First-principles data

crystal; space group; case; lab value; theory; remark; result
Mo1 Nb1 Si8 W2; P2/m; (010) biaxial strain, ε = +1%; -; GGA-PBE; -; density of states within about 0.4 eV of the Fermi level 0.210 states/eV per atom
Al2 Nb3 Ru6 Ti1; P-3m1; -; -; LAK; doubtful; density of states within about 0.4 eV of the Fermi level 0.236 states/eV per atom
Mo4 S5 Se1 Te2; P3m1; -; -; r2SCAN+rVV10; -; density of states within about 0.4 eV of the Fermi level 0.093 states/eV per atom
As1 Ga2 N1; Cm; (001) biaxial strain, ε = -0.5%; -; r2SCAN+D4; -; density of states within about 0.4 eV of the Fermi level 0.056 states/eV per atom
Sb8 Se3 Te1; P3m1; -; -; GGA-PBE; doubtful; density of states within about 0.4 eV of the Fermi level 0.444 states/eV per atom
Co4B3; C2/c; -; -; GGA-PBE; -; "density of states within about 0.4 eV of the Fermi level 0.949 states/eV per atom; spin polarisation near the Fermi level -24.55 %; largest spin moment on one atom 0.320 μB"
Co2 Hf1 Mo1 Si2; Pmn2_1; -; -; GGA-PBEsol; -; density of states within about 0.4 eV of the Fermi level 0.625 states/eV per atom
Hf1 N3 Zr2; P2_1/m; -; -; r²SCAN; -; "density of states within about 0.4 eV of the Fermi level 0.307 states/eV per atom; energy relative to the P2/m order -4.714 meV/atom"
Mo5 N6 Zr1; C2/m; -; -; GGA-PBE; -; density of states within about 0.4 eV of the Fermi level 0.404 states/eV per atom
C6 Ta4 Ti1 W1; C2/m; (100) biaxial strain, ε = -1.2%; -; vdW-DF-cx; -; "density of states within about 0.4 eV of the Fermi level 0.321 states/eV per atom; energy relative to the unstrained cell 6.138 meV/atom; mean in-plane stress, positive in tension -7.741 GPa"
Nb1 Si8 Ta2 Zr1; Amm2; -; -; r²SCAN; -; density of states within about 0.4 eV of the Fermi level 0.382 states/eV per atom
AlB2As3; P-6m2; at 1 GPa; -; revPBE+D3(BJ); -; density of states within about 0.4 eV of the Fermi level 0.259 states/eV per atom
Al1 C4 Si1 Ti6; P-6m2; -; -; DFT-LDA; -; density of states within about 0.4 eV of the Fermi level 0.329 states/eV per atom
Fe1 Ni9 Pt2; P4/mmm; -; -; GGA-PBEsol; -; "density of states within about 0.4 eV of the Fermi level 1.290 states/eV per atom; spin polarisation near the Fermi level -56.14 %; largest spin moment on one atom 2.954 μB"
CoNi4Si10; I4/m; +1% biaxial strain in the (001) plane; -; r²SCAN; -; "density of states within about 0.4 eV of the Fermi level 0.199 states/eV per atom; mean in-plane stress, positive in tension 2.224 GPa"
C4 Nb3 Ta3 Ti2; P3m1; uniaxially strained by -1.5% along [0001]; -; optB88-vdW; doubtful; density of states within about 0.4 eV of the Fermi level 0.578 states/eV per atom
Li2 Se2 V1; P-4m2; AFM stacking of FM (001) layers; -; LAK; -; "density of states within about 0.4 eV of the Fermi level 0.253 states/eV per atom; largest spin moment on one atom 2.585 μB"
Pt5Pd2NiSi8; Pm; -1.2% uniaxial strain along [010]; -; GGA-PBEsol; -; density of states within about 0.4 eV of the Fermi level 0.283 states/eV per atom
α-Ti3C2Si; -; -; -; DFT-LDA; -; density of states within about 0.4 eV of the Fermi level 0.295 states/eV per atom
As1 Cl1 V1; Amm2; uniaxially strained by -1.6% along [001]; -; PBE+D3(BJ); -; "density of states within about 0.4 eV of the Fermi level 0.681 states/eV per atom; largest spin moment on one atom 1.314 μB; energy relative to the unstrained cell 1.127 meV/atom; uniaxial stress, positive in tension -1.239 GPa"
Au6 Co1 Si1; P4/mmm; -; -; GGA-PBEsol; -; "density of states within about 0.4 eV of the Fermi level 0.775 states/eV per atom; largest spin moment on one atom 1.647 μB"
Ti2IrNiSi2; P21/m; -1.5% uniaxial strain along [001]; -; r²SCAN; doubtful: the average over energy may be far from the value at the Fermi level itself, and can even change the other way; density of states within about 0.4 eV of the Fermi level 0.620 states/eV per atom
Au1 In1 Te2; P-6m2; at p = 1 GPa; -; GGA-PBEsol; -; density of states within about 0.4 eV of the Fermi level 0.471 states/eV per atom
roaldite (Fe4N); -; AFM stacking of FM (111) layers; Fe4N (Pm-3m): ordered moment 3 μB (for Fe, corner site); rSCAN; -; "density of states within about 0.4 eV of the Fermi level 0.857 states/eV per atom; largest spin moment on one atom 3.125 μB"
C1 N3 Ti8; C222; +3% (001) biaxial strain, out-of-plane dimension fixed; -; GGA-PBEsol; -; "density of states within about 0.4 eV of the Fermi level 0.534 states/eV per atom; energy relative to the unstrained cell 26.27 meV/atom; mean in-plane stress, positive in tension 10.69 GPa"
Fe1 Ni2 Pt1; Pmm2; -; -; RPBE; -; "density of states within about 0.4 eV of the Fermi level 0.941 states/eV per atom; spin polarisation near the Fermi level -55.96 %; largest spin moment on one atom 3.148 μB"
B1 Ni3; Pnma; uniaxially strained by +1.2% along [010]; -; GGA-PBEsol; -; "density of states within about 0.4 eV of the Fermi level 0.881 states/eV per atom; energy relative to the unstrained cell 0.903 meV/atom; uniaxial stress, positive in tension 2.567 GPa"
Au5 Cu1 Sn6; P-3m1; +1.6% (0001) biaxial strain, out-of-plane dimension fixed; -; r²SCAN; -; "density of states within about 0.4 eV of the Fermi level 0.329 states/eV per atom; energy relative to the unstrained cell 6.782 meV/atom; mean in-plane stress, positive in tension 2.874 GPa"
N7 Nb5 Ta1 Ti1; I4mm; [001]–[100] shear strain: +2.4%; -; r²SCAN; -; density of states within about 0.4 eV of the Fermi level 0.430 states/eV per atom
Fe4AsP; P4mm; -; -; revPBE; -; "density of states within about 0.4 eV of the Fermi level 0.962 states/eV per atom; largest spin moment on one atom 1.965 μB"
O4 Ti1 V1; P-42_1m; -; -; DFT-LDA; -; "density of states within about 0.4 eV of the Fermi level 0.430 states/eV per atom; spin polarisation near the Fermi level 63.91 %; largest spin moment on one atom 0.880 μB"
O5 S1 V1; Pnma; -; -; GGA-PBE; doubtful; "density of states within about 0.4 eV of the Fermi level 0.186 states/eV per atom; spin polarisation near the Fermi level 93.42 %; largest spin moment on one atom 0.784 μB"